Computed values

substitutional fluorine impurity (F_O) in amorphous In-Ga-Zn-O of composition In:Ga:Zn = 1:3:2, site: O, original bonds: O–Ga 1.82 Å, O–Ga 1.83 Å, O–Zn 1.99 Å
functional: DFT-HSE06
remark: a learned potential made the glass; not checked against measurements; one site in one model
reaction energy ΔE for V_O (charge 0) + ½F2 → filled site (charge +1) with EF at the conduction band minimum (negative if favourable): -3.56 eV
reaction energy ΔE for V_O (charge +2) + ½F2 → filled site (charge +1) with EF at the conduction band minimum (negative if favourable): -5.42 eV

fluorine substituting for oxygen in amorphous indium zinc oxide with In:Zn = 5:1, O site with d(O–Zn) = 1.90 Å and d(O–In) = 2.09, 2.22 Å in the defect-free cell
functional: DD-PBE0
remark: a learned potential made the glass; not checked against measurements; one site in one model
reaction energy ΔE for V_O (charge 0) + ½F2 → filled site (charge +1) with EF at the conduction band minimum (negative if favourable): -6.21 eV
reaction energy ΔE for V_O (charge +2) + ½F2 → filled site (charge +1) with EF at the conduction band minimum (negative if favourable): -3.76 eV

substitutional fluorine impurity (F_O) in amorphous In-Ga-Zn-O of composition In:Ga:Zn = 10:1:1, averaged across sites
functional: HISS
remark: a learned potential made the glass; not checked against measurements; the sites that gave a value needn't be typical
reaction energy ΔE for V_O (charge 0) + ½F2 → filled site (charge +1) with EF at the conduction band minimum (negative if favourable): -4.78 eV

substitutional nitrogen impurity (N_O) in amorphous In-Ga-Zn-O of composition In:Ga:Zn = 2:1:1, O site with d(O–Ga) = 1.87 Å and d(O–In) = 2.10, 2.25 Å in the defect-free cell
functional: HSE06 (relaxed in HSE06)
remark: a learned potential made the glass; not checked against measurements, and a related check on crystals missed; one site in one model
reaction energy ΔE for V_O (charge 0) + ½N2 → filled site (charge -1) with EF at the conduction band minimum (negative if favourable): 0.30 eV
reaction energy ΔE for V_O (charge +2) + ½N2 → filled site (charge -1) with EF at the conduction band minimum (negative if favourable): 0.50 eV

Cl on O's site in amorphous Ga-Zn oxide (Ga:Zn = 1:5), at an O site originally bonded to Zn at 1.90 Å, Zn at 1.95 Å, Zn at 1.99 Å, Zn at 2.06 Å
functional: DD-PBE0
remark: a learned potential made the glass; not checked against measurements; one site in one model
reaction energy ΔE for V_O (charge 0) + ½Cl2 → filled site (charge +1) with EF at the conduction band minimum (negative if favourable): -1.57 eV
reaction energy ΔE for V_O (charge +2) + ½Cl2 → filled site (charge +1) with EF at the conduction band minimum (negative if favourable): -3.10 eV

substitutional chlorine impurity (Cl_O) in amorphous In-Ga-Zn-O of composition In:Ga:Zn = 5:1:6, on a fourfold-coordinated O site with Zn neighbors at 1.91, 1.93, 1.94 and 1.98 Å in the defect-free host
functional: DD-PBE0
remark: a learned potential made the glass; not checked against measurements; one site in one model
reaction energy ΔE for V_O (charge 0) + ½Cl2 → filled site (charge +1) with EF at the conduction band minimum (negative if favourable): -1.32 eV
reaction energy ΔE for V_O (charge +2) + ½Cl2 → filled site (charge +1) with EF at the conduction band minimum (negative if favourable): -2.17 eV

chlorine substituting for oxygen in amorphous InGaZnO4 with a low density of 4.75 g/cm³, O site with d(O–Zn) = 2.06 Å and d(O–In) = 2.07, 2.09 Å in the defect-free cell
functional: HISS
remark: a learned potential made the glass; not checked against measurements; one site in one model
reaction energy ΔE for V_O (charge 0) + ½Cl2 → filled site (charge +1) with EF at the conduction band minimum (negative if favourable): -1.39 eV
reaction energy ΔE for V_O (charge +2) + ½Cl2 → filled site (charge +1) with EF at the conduction band minimum (negative if favourable): -3.13 eV

substitutional nitrogen impurity (N_O) in amorphous In-Ga-Zn-O of composition In:Ga:Zn = 1:2:1, threefold O site in the pristine host, with Ga at 1.84 Å, Zn at 1.92 Å and In at 2.10 Å
functional: DD-PBE0
remark: a learned potential made the glass; not checked against measurements, and a related check on crystals missed; one site in one model; includes a lasting rearrangement of the glass
reaction energy ΔE for V_O (charge 0) + ½N2 → filled site (charge -1) with EF at the conduction band minimum (negative if favourable): -0.52 eV
reaction energy ΔE for V_O (charge +2) + ½N2 → filled site (charge -1) with EF at the conduction band minimum (negative if favourable): -1.42 eV